DFT results

- ordered LaCl1.5I1.5 [No. 174]: SG4 hole effective mass (harmonic mean over directions) 0.751 m_0
- SrSnN2 [No. 122]: DFT-PBEsol hole effective mass (harmonic mean over directions) 0.614 m_0
- Mg2SiGeSb4 [No. 82]: DFT (LDA) hole effective mass (harmonic mean over directions) 0.114 m_0, VRH shear modulus G 19.03 GPa, isotropic Young's modulus in the Voigt–Reuss–Hill (VRH) scheme 50.39 GPa, maximum zone-centre vibrational frequency of the computational cell 337.0 cm^-1, mixing energy relative to MgGeSb2 and MgSiSb2 in the I-42d structure -0.414 meV/atom, Hill-averaged Poisson ratio 0.324
- KYTe2 [No. 164]: DFT-r2SCAN hole effective mass (harmonic mean over directions) 0.368 m_0
- ScClI2 [No. 12]: rVV10 hole effective mass (harmonic mean over directions) 0.774 m_0, VRH shear modulus G 6.28 GPa, isotropic Young's modulus in the Voigt–Reuss–Hill (VRH) scheme 16.39 GPa, Hill-averaged Poisson ratio 0.305
- Pb2TeBrCl [No. 12]: rSCAN hole effective mass (harmonic mean over directions) 0.903 m_0
- Al6AsSb5 [No. 25]: DFT-r2SCAN hole effective mass (harmonic mean over directions) 0.295 m_0
- Bi8Te9S3 [Pm]: vdW-DF2 hole effective mass (harmonic mean over directions) 0.393 m_0, mixing energy relative to Bi2S3 and Bi2Te3 in the Pnma structure 19.70 meV/atom
- LiInSnTe3Se [No. 1]: mBJ hole effective mass (harmonic mean over directions) 0.440 m_0
- Cd2MnICl5 [Cm]: rVV10 (remark: doubtful) hole effective mass (harmonic mean over directions) 1.260 m_0
- Rb2ScCl5 [No. 123]: DFT-PBEsol (remark: doubtful) hole effective mass (harmonic mean over directions) 1.499 m_0
- SnHfSi2O8 [C2/m]: DFT-PBEsol hole effective mass (harmonic mean over directions) 1.532 m_0, VRH shear modulus G 130.7 GPa, isotropic Young's modulus in the Voigt–Reuss–Hill (VRH) scheme 333.3 GPa, Hill-averaged Poisson ratio 0.275, v_L (polycrystal) 7.971 km/s
- GaGeIO6 [No. 149]: r2SCAN+rVV10 hole effective mass (harmonic mean over directions) 0.549 m_0
- SnSi5C6 [P31m]: DFT-r2SCAN hole effective mass (harmonic mean over directions) 0.641 m_0
- AgGaP2Se2S4 [No. 1]: HLE17 (remark: doubtful) hole effective mass (harmonic mean over directions) 1.031 m_0
- LaAgCdP2 [P3m1]: DFT (LDA) hole effective mass (harmonic mean over directions) 0.171 m_0